Simulation summary

r2SCAN run on Al3PAs2 (space group P63mc), (10-10) surface, 10.3 Å film finished: surface energy = 0.80 J/m²
r2SCAN run on (010) monoclinic InGaAl₃As₅ surface (space group No. 8), 8.1 Å film finished: calculated band gap = 1.49 eV
HSE06 run on (010) monoclinic Sc₃Hf₂NbN₆ surface (space group No. 12), 14.1 Å film (remark: doubtful: it includes the strain energy of another functional's geometry) finished: surface energy = 3.05 J/m²
PBEsol run on tetragonal HfPd₉Bi₂ (space group No. 123), neutral bismuth self-interstitial, 24-atom cell finished: density of states within about 0.4 eV of the Fermi level = 0.344 states/eV per atom
HSE06 run on orthorhombic NbW₆Mo₅ (space group No. 71) (remark: doubtful: it includes the strain energy of another functional's geometry) finished: energy of formation = -0.03 eV per atom
BEEF-vdW run on (11-20) trigonal NaRhS₂ surface (space group No. 164), 10.8 Å film finished: ionization potential = 4.97 eV
HSE06 run on NiPtBi2 (space group P-3m1), (11-20) surface, 10.7 Å film finished: work function = 4.31 eV
PBEsol run on (100) monoclinic TiV₆Mn₂ surface (space group No. 12), 13.2 Å film finished: density of states within about 0.2 eV of the Fermi level = 1.176 states/eV per atom
rVV10 run on Hf₂V₂S₄Te₃Se, two-dimensional structure finished: net moment = 0.21 μB per atom
HSE06 run on (100) tetragonal Fe₂ZnAl surface (space group No. 119), 3.6 Å film (remark: doubtful) finished: spin polarisation near the Fermi level = -25.44 %
LDA run on monoclinic SbAs₂Se₆ (space group No. 15) finished: density of states within about 0.4 eV of the Fermi level = 0.307 states/eV per atom
LDA run on pyrite-type PdSe₂, substitutional tungsten on the palladium site, 1 in 8 finished: density of states within about 0.4 eV of the Fermi level = 0.571 states/eV per atom
r2SCAN+rVV10 run on monoclinic Sc₂Sb₂Se₃S₃ (space group No. 6) finished: energy of formation = -1.19 eV per atom
r2SCAN run on WIr₂Al, (110) surface slab, about 10 Å thick, with Ni for the outermost Al finished: density of states within about 0.2 eV of the Fermi level = 0.715 states/eV per atom
r2SCAN run on orthorhombic Hf₄TeS (space group No. 38) finished: volume = 21.3 Å³ per atom
r2SCAN+rVV10 run on (110) tetragonal HfTiMoPd surface (space group No. 99), 6.8 Å film (remark: doubtful: it includes the strain energy of another functional's geometry) finished: surface energy = 2.44 J/m²